formula	symmetry	functional	result
YNi3P2	C2/m, monoclinic	r²SCAN	nearest neighbours (Ni–P) 2.17 Å; nearest neighbours (Y–P) 2.83 Å
Ti2V2O7	P1, triclinic	r2SCAN+U	nearest neighbours (V–O) 1.78 Å; nearest neighbours (Ti–O) 1.80 Å
Y4CuTe	Pnma, orthorhombic	r²SCAN	nearest neighbours (Y–Cu) 2.86 Å; nearest neighbours (Y–Te) 3.19 Å
Ce2ReAl3	P63/mmc, hexagonal	r²SCAN	nearest neighbours (Al–Al) 2.67 Å; nearest neighbours (Re–Al) 2.74 Å; nearest neighbours (Ce–Al) 3.17 Å
Zn2MnI6	C2/m, monoclinic	r2SCAN+U+rVV10	nearest neighbours (Zn–I) 2.60 Å; nearest neighbours (Mn–I) 2.84 Å
MgZr2Pt2	P4/mbm, tetragonal	r²SCAN	nearest neighbours (Zr–Pt) 2.73 Å; nearest neighbours (Mg–Pt) 2.96 Å
Ba2PdAs3	Fmmm, orthorhombic	r2SCAN+rVV10	nearest neighbours (As–As) 2.44 Å; nearest neighbours (Pd–As) 2.44 Å; nearest neighbours (Ba–As) 3.25 Å
V5RuGa2	P-4m2	r²SCAN	nearest neighbours (V–V) 2.35 Å; nearest neighbours (V–Ru) 2.40 Å; nearest neighbours (V–Ga) 2.63 Å
BaPb2(BO3)2	P-3, trigonal	r2SCAN+rVV10	nearest neighbours (B–O) 1.38 Å; nearest neighbours (Pb–O) 2.19 Å; nearest neighbours (Ba–O) 2.69 Å
Sc2Ir5P2	P4/mmm, tetragonal	r²SCAN	nearest neighbours (P–P) 2.21 Å; nearest neighbours (Ir–P) 2.29 Å; nearest neighbours (Ir–Ir) 2.83 Å; nearest neighbours (Sc–Ir) 2.83 Å
Y3Pd2Ge4	C2/m	r²SCAN	nearest neighbours (Pd–Ge) 2.51 Å; nearest neighbours (Y–Ge) 2.91 Å
Zr2Ni2In	P4/mbm	r²SCAN	nearest neighbours (Ni–Ni) 2.53 Å; nearest neighbours (Zr–Ni) 2.68 Å; nearest neighbours (Ni–In) 2.84 Å
Mn2AlB2	P4/mbm	r²SCAN	nearest neighbours (B–B) 1.81 Å; nearest neighbours (Mn–B) 2.15 Å; nearest neighbours (Al–B) 2.25 Å
Sc3Ru3GeSi2	P-62m, hexagonal	r²SCAN	nearest neighbours (Ru–Ge) 2.47 Å; nearest neighbours (Ru–Si) 2.60 Å; nearest neighbours (Sc–Si) 2.71 Å
KTl2CrCl6	P21/c, monoclinic	r2SCAN+U+rVV10	nearest neighbours (Cr–Cl) 2.36 Å; nearest neighbours (K–Cl) 2.98 Å; nearest neighbours (Tl–Cl) 3.15 Å
Sr2Ag3In2	Cmcm	r²SCAN	nearest neighbours (Ag–Ag) 2.70 Å; nearest neighbours (Ag–In) 2.86 Å; nearest neighbours (Sr–Ag) 3.27 Å
LiLuIn2F6	Fm-3m, cubic	r²SCAN	nearest neighbours (Li–F) 2.09 Å; nearest neighbours (Lu–F) 2.14 Å; nearest neighbours (In–F) 2.99 Å
Co6NiRh	Amm2, orthorhombic	r²SCAN	nearest neighbours (Co–Co) 2.46 Å; nearest neighbours (Co–Ni) 2.46 Å; nearest neighbours (Co–Rh) 2.53 Å
Mg5MnSb4	P3m1, trigonal	r2SCAN+rVV10	nearest neighbours (Mg–Sb) 2.79 Å; nearest neighbours (Mn–Sb) 2.79 Å
K2FeO3	C2/c, monoclinic	r2SCAN+U	nearest neighbours (Fe–O) 1.79 Å; nearest neighbours (K–O) 2.66 Å
ScHf2Zr5	I4/mmm, tetragonal	r²SCAN	nearest neighbours (Hf–Zr) 3.19 Å; nearest neighbours (Sc–Zr) 3.19 Å; nearest neighbours (Zr–Zr) 3.19 Å
Ti4NbBi4	I4/m, tetragonal	r²SCAN	nearest neighbours (Ti–Bi) 2.87 Å; nearest neighbours (Ti–Nb) 2.92 Å
Mn4SbAs3	P-6m2	r²SCAN	nearest neighbours (Mn–As) 2.61 Å; nearest neighbours (Mn–Sb) 2.74 Å
Li5NAt2	Immm	r²SCAN	nearest neighbours (Li–N) 1.91 Å; nearest neighbours (Li–At) 2.98 Å